Simulation summary

[B3LYP-D4/C-PCM with no outer waters] [MoOF3(OH)(H2O)]- (solvent: water), distorted octahedral, doublet: highest normal-mode frequency (harmonic) = 3837 1/cm
[LAK on r²SCAN geometries] amorphous indium gallium zinc oxide with an atomic ratio of In:Ga:Zn = 2:3:1, O atom (bonded to 2 In, 1 Ga and 1 Zn at 1.88 to 2.28 Å), defect-free, quenched sample 2 (remark: such values missed their lab check; a learned potential made the glass): oxygen-17 quadrupolar coupling C_Q = -2.85 MHz
[HISS] V_O–N complex (2 N in place of 2 O next to the vacancy) near the a-SiO2/a-InGaZnO4 interface in model 2, 6.6 Å into the amorphous InGaZnO4 from interface 1 (remark: one site in one model; a nearby site is lower; a lower state of another sort isn't counted; a lower structure may be missing; includes a wider rearrangement of the stack; an unsure charge correction; not checked against measurements): defect passivation energy versus isolated N2 and O2 molecules, negative if exothermic, E_F at mid-gap of amorphous InGaZnO4 = 3.31 eV
[r²SCAN] a-InZnO (In:Zn = 1:2), O atom (neighbours Zn at 1.88 Å (which has 3 O), In at 2.16 Å (5 O), In at 2.23 Å (6 O), In at 2.51 Å (6 O); 2.62 Å from the defect) at an O vacancy (charge +2; the missing O was bonded to 2 In and 2 Zn; nearest metals In at 2.2 Å, Zn at 2.3 Å, Zn at 2.4 Å, In at 2.6 Å and Zn at 3.4 Å) (remark: such values missed their lab check; a learned potential made the glass; includes a lasting rearrangement of the glass; the sign means little, as η is near 1): oxygen-17 quadrupolar coupling C_Q = 1.49 MHz, quadrupolar asymmetry parameter η_Q = 0.96
[PBEsol on r²SCAN+rVV10 geometries] unsupported (111) nanosheet comprising 5 cationic layers of c-ZrO2 (Fm-3m), bare, held to its symmetry (remark: not checked against measurements): energy of the parent bulk crystal relative to the bulk monoclinic (P21/c) phase = 143.3 meV per cation
[PBEsol on rescaled r²SCAN geometries] RuAl (Pm-3m), free-standing 0.58 nm diameter [100] nanowire, 6 atoms per repeat, as Al3Ru3, 300 K, current along the wire (remark: not checked against measurements): G_ball (ΔE_F = -0.2 eV) = 6.63 G₀, G_ball (ΔE_F = -0.1 eV) = 6.05 G₀, G_ball (ΔE_F = +0.1 eV) = 5.33 G₀, G_ball (ΔE_F = +0.2 eV) = 4.46 G₀
[transition-state theory on rev-vdW-DF2//r²SCAN+rVV10] bare copper(111), reaction Hf(NMe2)4 → C8H23HfN4* + H* (by C-H scission; Hf(NMe2)4 = tetrakis(dimethylamido)hafnium) at a full inhibitor layer of trichloro(propyl)silane (bound by Si(nPr)Cl3 → SiC3H7Cl2* + Cl*; 2.0 per nm²), less one molecule per cell,, 1.48 nm² cell, gas at 10 Pa (remark: not checked against measurements; the inhibitors move aside, over an unknown barrier; with estimated vibrations): Arrhenius parameter E_a for the rate constant from the adsorbed state at 250 °C = 0.63 eV, log10 of the first-order rate constant for reaction of the adsorbed species, in s⁻¹, at 250 °C = 3.8, base-10 logarithm of the reverse rate coefficient in s⁻¹ at 250 °C = 7.8, log10 of the reactive sticking probability at 250 °C = -5.7
[ωB97M-V//ωB97X-D3(BJ)] the gas-phase dissociation SbHCl2⁺ (rearranged) → SbHCl⁺ + Cl (remark: not checked against measurements): 0 K dissociation energy = 2.67 eV
[r²SCAN+rVV10] monoclinic (P21/c) ZrO2 with Ba on 3.12% of the cation sites and Nb on 6.25% of the cation sites, stress-free, one quasi-random Zr29Nb2BaO64 cell: O effective coordination number = 3.3, d_mean(O), bond length = 2.137 Å
[r²SCAN ΔSCF on r²SCAN+rVV10 geometries] clean (111) surface of rhodium, C atom (bonded to H and 2 O) of intact adsorbed HCOOH, coverage 1.01 per nm² (remark: not checked against measurements; at best metastable, as a reacted form is lower): shift in carbon 1s binding energy, after addition of the substrate's work function before adsorption, from that of carbon bonded to H and 2 O in HCOOH vapour = -3.07 eV, initial-state part of the C 1s shift (relative to C bonded to H and 2 O in gaseous HCOOH, after adding the adsorbate-free surface's work function) = 1.34 eV, final-state (screening) part of the C 1s shift (relative to C bonded to H and 2 O in gaseous HCOOH, after adding the adsorbate-free surface's work function) = -4.41 eV
[transition-state theory on optB88-vdW//r²SCAN+rVV10 (no better than guessing on published processes)] adsorbate-free Cu(111) against non-crystalline Si3N4 with 4.3 NH2 and 4.3 NH per square nanometre, initial uptake of tetrakis(tert-butoxo)hafnium with no inhibitor, precursor at 10 Pa (remark: r2SCAN+rVV10 missed its lab check on sticking probabilities; first steps on ideal surfaces, not a film's selectivity; one patch of a glass that a learned potential made; the slab has a lower form; this approach missed its lab check on selectivity): log10 of the relative uptake rate on Cu(111) versus Si3N4 at 150 °C = -0.5
[optB88-vdW//rev-vdW-DF2] AlCl adsorbed on W(110) (remark: the same calculation in rev-vdW-DF2 missed its lab check): energy of adsorption (negative = exothermic) = -2.75 eV, formation energy referenced to solid Al and gas-phase HCl and H2 = -2.55 eV
[LDA on rescaled PBEsol geometries] Mo (Im-3m), (533) surface, unreconstructed, vicinal to (211) (remark: not checked against measurements): surface energy = 3.46 J/m2; vs experiment: Mo (bcc, Im-3m): mean surface energy 2.2 J/m²
[r²SCAN+rVV10 + spin-orbit coupling] Pd atom occupying the N lattice site of a freestanding h-BN single layer (remark: the conduction band edge is a weakly bound state; such values missed their lab check): donor ionization energy (0/+1) = 3.41 eV, transition level ε(-1/0) measured down from the CBM = 0.73 eV
[r²SCAN+rVV10] ZrF4(100) in the β phase, reaction Zr* + 4 F* + 2 Hdmae(g) → Zr vacancy + ZrF2(dmae)2(g) + 2 HF(g) (dmae = 2-dimethylaminoethoxide) at a top Zr atom (originally bonded to 6 F), 1.54 nm² cell (remark: this method missed its lab check on which materials etch): overall reaction energy, normalized per atom removed = 3.15 eV
[rev-vdW-DF2] elementary step CH3C(O)CHCCHCH* + O* → CH3C(O)CHCCHC* + OH* on Ir(111) (remark: not checked against measurements): reaction energy for separately adsorbed reactants and products = 0.30 eV
[PBEsol on HSE06 geometries] IGZO (#10), substitutional rhodium impurity at the gallium site, Ga and Zn ordered in rows, charge +1, spin 1/2, about Cs symmetry, nucleus: Rh with 5 O at 1.86 to 2.05 Å, part of the defect and with the most spin: N↑ − N↓ in the atom's Voronoi cell = 0.574 electrons
[r²SCAN] β-silicon carbide, substitutional titanium impurity at the carbon site, charge +2, Ti relaxed off the site, like an interstitial beside a vacancy: distance of the titanium atom from its nominal lattice position = 1.43 Å
[GGA-PBEsol] titanium nitride (332) surface (#225), unreconstructed, vicinal to N-ended (111), lowest-energy edge termination in PBEsol at midway chemical potentials, whose least coordinated atom is N with 3 neighbours, with 0.67 fewer N atoms per period than the crystal and its terraces would have (remark: not checked against measurements): vacuum work function = 5.61 eV; vs experiment: TiN (Fm-3m): work function 4.6 eV
[ωB97M-V//ωB97X-D3(BJ)] O + SiHCl3 → OH + SiCl3 (abstraction, gas phase): ratio of the Eckart tunneling-corrected to the uncorrected rate constant for the highest TS at 100 °C = 1.4, ratio of the Eckart tunneling-corrected to the uncorrected rate constant for the highest TS at 200 °C = 1.2, ratio of the Eckart tunneling-corrected to the uncorrected rate constant for the highest TS at 300 °C = 1.2, ratio of the Eckart tunneling-corrected to the uncorrected rate constant for the highest TS at 400 °C = 1.1
[r²SCAN+rVV10] free-standing monolayer WS2 (2H) under 2% biaxial tension: calculated E_g = 1.47 eV
[r²SCAN] amorphous In-Ga-Zn oxide (In:Ga:Zn = 2:1:1), O atom (bonded to 1 In and 2 Ga at 1.86 to 2.12 Å), defect-free, quenched sample 2 (remark: such values missed their lab check; a learned potential made the glass): oxygen-17 quadrupolar coupling C_Q = 5.70 MHz, quadrupolar asymmetry parameter η_Q = 0.22
[ωB97M-V//ωB97X-D3(BJ)] gas-phase dissociative ionization e⁻ + WF6(SMe2) → WF5(SMe2)⁺ + F + 2 e⁻ (remark: not checked against measurements): thermochemical threshold at 0 K = 11.83 eV
[GGA-PBEsol] low-cristobalite SiO2(101) (single-silanol coverage: 4.9 nm⁻²), band of the O-H stretch of hydrogen-bonded OH bonded to Si (the 2nd highest in wavenumber of 3 such; one mode per cell) at the reacting site after the step O-H* + Si(nPr)(OMe)3 → O-Si(nPr)(OMe)2* + MeOH, 1.6 nm² cell (remark: the product may have lower forms): mean bond distance of the stretching bonds = 0.990 Å